Calculated properties

unsupported (010) nanosheet comprising 6 cationic layers of m-Hf0.5Zr0.5O2 (P21/c), alternating Hf/Zr layers, coverage of 1 HCl per 27 Å² surface cell on each side by one-shot HSE06 on r2SCAN+rVV10 orbitals and geometries (remark: this method missed its lab check; sensitive to the arrangement of H; the k-mesh can miss a band edge) => ionisation energy I from bulk E_v at the face with higher E_vac 9.10 eV, ionization energy from the bulk VBM at the surface with the lower vacuum level 9.06 eV
unsupported (011) nanosheet comprising 8 cationic layers of m-HfO2 (P21/c), NH-for-O exchange at a coverage of 1 per 37 Å² on each surface by r2SCAN+rVV10 (remark: the same calculation in HSE06 missed its lab check; sensitive to the arrangement of H; the k-mesh can miss a band edge) => IE from the bulk valence band edge (two-face mean) 6.41 eV
unsupported (010) nanosheet comprising 6 cationic layers of m-ZrO2 (P21/c), 1 H2O adsorbed on each surface per 27 Å² cell by HSE06 on r2SCAN+rVV10 geometries (remark: not checked against measurements; sensitive to the arrangement of H; the k-mesh can miss a band edge) => E_vac − E_VBM at the surface with the higher E_vac 7.88 eV, lower of the two faces' vacuum levels minus the valence band edge energy 7.60 eV, E_EA on the high-vacuum-level side of the film 2.44 eV, electron affinity (EA) on the lower-vacuum-level side 2.17 eV, computed band gap (counting any surface states) 5.44 eV
isolated slab of 6 cation layers cut parallel to the (-201) plane of β-Ga2O3 (space group C2/m), 2 H2O adsorbed per side per 45 Å², (2×1) surface unit cell, indices of the 12.2 × 3.0 × 5.8 Å bulk cell by one-shot HSE06 on r2SCAN+rVV10 orbitals and geometries (remark: not checked against measurements; sensitive to the arrangement of H; the k-mesh can miss a band edge) => ionization energy averaged over both surfaces 8.38 eV, χ (mean of both faces) 4.39 eV, computed band gap (counting any surface states) 3.97 eV
unsupported (-111) nanosheet comprising 6 cationic layers of m-HfO2 (P21/c), 2×1 cell, bare, doped with 1 Si for Hf per 87 Å² cell, dopants in the middle layers by r2SCAN+rVV10 (remark: not checked against measurements; the k-mesh can miss a band edge) => E_vac − E_VBM at the surface with the higher E_vac 6.86 eV, lower of the two faces' vacuum levels minus the valence band edge energy 6.62 eV, E_EA on the high-vacuum-level side of the film 2.85 eV, electron affinity (EA) on the lower-vacuum-level side 2.61 eV, computed band gap (counting any surface states) 4.01 eV
unsupported (001) nanosheet comprising 6 cationic layers of orthorhombic Pca21-HfO2, polar c axis, 1×2 supercell, 2 OH⁻ adsorbed on the positive surface and as many H⁺ on the negative, 2 Al substituting for Hf and 1 O vacancy, all per 52 Å² cell, dopants in the central layers by one-shot HSE06 on r2SCAN+rVV10 orbitals and geometries (remark: not checked against measurements; the doped film is only metastable; sensitive to the arrangement of H; the k-mesh can miss a band edge) => ionisation energy of the positively polarised face 7.19 eV, ionization energy of the negative polar surface 6.52 eV, electron affinity χ of the positively poled surface 2.10 eV, P− surface electron affinity 1.44 eV, computed band gap (counting any surface states) 5.09 eV
a free-standing (101) film of 2 cation layers cut from rutile (P42/mnm) TiO2, bare by r2SCAN+rVV10 (remark: the same calculation in HSE06 missed its lab check; the k-mesh can miss a band edge) => IE from the bulk valence band edge (two-face mean) 6.54 eV
unsupported (101) nanosheet comprising 6 cationic layers of t-HfO2 (P42/nmc), indexing cell: 3.6 × 3.6 × 5.2 Å, surfaces: bare, defects per 45 Å² cell: 2 In_Hf and 1 V_O, dopant position: second cation layer by one-shot HSE06 on r2SCAN+rVV10 orbitals and geometries (remark: not checked against measurements; the doped film is only metastable; the k-mesh can miss a band edge) => IE (dopant-side face) 6.98 eV, E_vac − E_VBM at the far surface 7.90 eV, electron affinity (E_vac − E_C), near-dopant face 2.15 eV, EA (far face) 3.07 eV, computed band gap (counting any surface states) 4.84 eV